Computed values

[B2GP-PLYP-D3(BJ)//ωB97X-D3(BJ)] gaseous SiHMeCl2, name: dichloro(methyl)silane (remark: not checked against measurements): IP_vert = 11.17 eV, adiabatic ionization energy (AIE) = 10.53 eV
[B2GP-PLYP-D3(BJ)//ωB97X-D3(BJ)] gaseous Cu(NH2)(acac), name: (acetylacetonato)(amido)copper (remark: not checked against measurements): IP_vert = 8.39 eV
[r2SCAN-D4//ωB97X-D3(BJ)] gaseous AlMe(OH), name: hydroxo(methyl)aluminium (remark: not checked against measurements): IP_vert = 7.53 eV, adiabatic ionization energy (AIE) = 6.74 eV, VEA = 0.63 eV, adiabatic electron affinity = 0.88 eV, vertical detachment energy of the anion = 1.09 eV
[PBE0-D3(BJ)//ωB97X-D3(BJ)] gaseous ScH2, name: scandium dihydride (remark: not checked against measurements): IP_vert = 6.88 eV, VEA = 0.71 eV, adiabatic electron affinity = 0.77 eV, vertical detachment energy of the anion = 0.81 eV
[PBE0-D3(BJ)//ωB97X-D3(BJ)] gaseous ZrEt, name: ethylzirconium (remark: not checked against measurements; a ground state's spin is unsure): IP_vert = 5.96 eV, adiabatic IP (cation undergoes rearrangement) = 5.66 eV, VEA = 0.62 eV, adiabatic electron affinity = 0.68 eV
[PBE0-D3(BJ)//ωB97X-D3(BJ)] gaseous SiHBrI, name: bromoiodosilyl radical (remark: not checked against measurements): IP_vert = 8.43 eV, VEA = 1.69 eV, adiabatic electron affinity = 2.56 eV, vertical detachment energy of the anion = 3.14 eV
[r2SCAN-D4//ωB97X-D3(BJ)] gaseous Mo(NH2)2, name: diamidomolybdenum (remark: not checked against measurements): IP_vert = 7.23 eV, adiabatic ionization energy (AIE) = 6.78 eV, VEA = 0.21 eV, adiabatic electron affinity = 0.26 eV, vertical detachment energy of the anion = 0.24 eV
[r2SCAN-D4//ωB97X-D3(BJ)] gaseous SiF3(OAc), name: (acetato)trifluorosilane (remark: not checked against measurements): IP_vert = 11.05 eV, adiabatic ionization energy (AIE) = 10.45 eV, adiabatic electron affinity = 0.48 eV, vertical detachment energy of the anion = 2.36 eV
[r2SCAN-D4//ωB97X-D3(BJ)] gaseous GeMe2Cl, name: chlorodimethylgermanium (remark: not checked against measurements): IP_vert = 8.02 eV, adiabatic ionization energy (AIE) = 7.00 eV, VEA = 1.07 eV, adiabatic electron affinity = 1.91 eV, vertical detachment energy of the anion = 2.47 eV
[ωB97M-V//ωB97X-D3(BJ)] gaseous HNO3, name: nitric acid: IP_vert = 12.52 eV
[B2GP-PLYP-D3(BJ)//ωB97X-D3(BJ)] gaseous SiF3(OCH2CF3), name: trifluoro(2,2,2-trifluoroethoxy)silane (remark: not checked against measurements): IP_vert = 12.75 eV, adiabatic ionization energy (AIE) = 11.40 eV
[r2SCAN-D4//ωB97X-D3(BJ)] gaseous GeCl4, name: germanium tetrachloride (remark: this method's mean absolute error is over its lab check's limit): IP_vert = 11.19 eV
[PBE0-D3(BJ)//ωB97X-D3(BJ)] gaseous WCpH2, name: (cyclopentadienyl)dihydridotungsten (remark: not checked against measurements; a ground state's spin is unsure): IP_vert = 7.41 eV, adiabatic ionization energy (AIE) = 6.75 eV, VEA = 0.77 eV, adiabatic electron affinity = 0.79 eV
[PBE0-D3(BJ)//ωB97X-D3(BJ)] gaseous IrO2F, name: fluorodioxoiridium (remark: not checked against measurements; the double hybrid and the other functionals disagree): IP_vert = 11.01 eV
[r2SCAN-D4//ωB97X-D3(BJ)] gaseous SbHCl2, name: dichlorohydridoantimony (remark: not checked against measurements): IP_vert = 9.89 eV, adiabatic IP (cation undergoes rearrangement) = 9.11 eV, VEA = 0.34 eV, adiabatic electron affinity = 1.89 eV, vertical detachment energy of the anion = 3.46 eV
[PBE0-D3(BJ)//ωB97X-D3(BJ)] gaseous WF5(OH), name: pentafluoro(hydroxo)tungsten (remark: not checked against measurements): IP_vert = 13.56 eV, adiabatic ionization energy (AIE) = 11.83 eV, VEA = 2.00 eV, adiabatic electron affinity = 2.60 eV, vertical detachment energy of the anion = 3.32 eV